Computed values

[PBEsol] PdSi (palladium monosilicide) in Pnma, No. 62, randomly distributed Pd vacancies, defect-to-lattice-site ratio 6.2:100, corresponding to 12% of the palladium positions (remark: a cell changed shape, which a film might not allow): typical Pd–Pd nearest-neighbor distance = 2.85 Å, typical shortest Pd–Si distance for each Pd atom = 2.42 Å, typical Si–Si nearest-neighbor distance = 2.68 Å